Crystal	Symmetry	Functional	Remark	HgSnAs2–HgSnBi2 mixing energy (I-42d endmembers as reference) [meV/atom]
monoclinic Hg2Sn2BiAs3	C2	DFT-HSE06	doubtful: it includes the strain energy of another functional's geometry	21.14